Simulation summary

otherwise unpassivated Si(001)-2×1 surface, band of the Ge-Cl stretch of Cl bonded to Ge (one mode per cell) at the reacting site before the step Cl* + H* → HCl(g) (at the two atoms of one dimer (Ge-Cl and Ge-H)), slab model with a cell area of 2.4 nm² by r²SCAN+rVV10 -> harmonic vibrational frequency 383 cm-1